* Cu substituting for Si at the Σ19 (331)[1-10] symmetric tilt grain boundary in diamond-cubic Si, q = 0, 1 solute atom per 0.97 nm²: DD-PBE0 (remark: not checked against measurements; its electronic state is unsure) segregation energy from a substitutional site in bulk Si (negative if bound) (most stable site) -0.47 eV